orthorhombic Sc2TeS2 in Immm, #71 / r²SCAN+rVV10 / C44: 18.6 GPa / C55: 43.9 GPa / C66: 36.4 GPa
Fe2Pt in Immm / DFT (r2SCAN) / C11: 352 GPa / C12: 165 GPa / C13: 118 GPa / C22: 216 GPa / C23: 191 GPa / C33: 273 GPa
orthorhombic Mn3Al in Pmmm, #47 / DFT (r2SCAN) / C44: 122 GPa / C55: 98.1 GPa / C66: 121 GPa
monoclinic La4Pd5Pt2 in P2/m, #10 / DFT (r2SCAN) / C46: 3.4 GPa
monoclinic BiSb3Te6 in Cm, #8 / r²SCAN+rVV10 / C11: 33.6 GPa / C12: 16.2 GPa / C13: 20.7 GPa / C22: 75.1 GPa / C23: 21.6 GPa / C33: 68.6 GPa
tetragonal CaYIn6 in P4/mmm, #123 / DFT (r2SCAN) / C11: 80.6 GPa / C12: 36.8 GPa / C13: 35.1 GPa / C33: 81.3 GPa / C44: 29.2 GPa / C66: 30.0 GPa
tetragonal BaMgSb2 in I4/mmm, #139 / r²SCAN+rVV10 / C11: 84.3 GPa / C12: 20.1 GPa / C13: 21.1 GPa / C33: 59.5 GPa / C44: 27.8 GPa / C66: 32.5 GPa
monoclinic Ag2CuRhO4 in P2/m, #10 / DFT (r2SCAN) / C46: -1.1 GPa
Chevrel-phase PrMo6Se8 / DFT (r2SCAN) / C11: 106 GPa / C12: 48.0 GPa / C13: 49.8 GPa / C33: 201 GPa / C44: 41.7 GPa / C14: 5.5 GPa
C7H6CdN4S2 in P21/c / r²SCAN+rVV10 / C46: 1.8 GPa
monoclinic SrCuSbSe3 in P21/m, #11 / r²SCAN+rVV10 / C46: -0.6 GPa
tetragonal Ba2CaO2F2 in I4/mmm, #139 / DFT (r2SCAN) / C11: 142 GPa / C12: 29.1 GPa / C13: 33.8 GPa / C33: 143 GPa / C44: 13.5 GPa / C66: 41.8 GPa
orthorhombic LaRhPt4 in Cmmm, #65 / DFT (r2SCAN) / C11: 288 GPa / C12: 144 GPa / C13: 131 GPa / C22: 284 GPa / C23: 129 GPa / C33: 376 GPa
C8H9NO4S in P-1 / r²SCAN+rVV10 / C11: 23.6 GPa / C12: 6.0 GPa / C13: 12.8 GPa / C22: 22.5 GPa / C23: 7.6 GPa / C33: 15.8 GPa
Ca2NiIrO6 in P21/c / r²SCAN+U / C11: 230 GPa / C12: 121 GPa / C13: 105 GPa / C22: 244 GPa / C23: 110 GPa / C33: 257 GPa
monoclinic Na5OsO6 in C2/m, #12 / DFT (r2SCAN) / C11: 127 GPa / C12: 39.9 GPa / C13: 30.8 GPa / C22: 134 GPa / C23: 28.7 GPa / C33: 136 GPa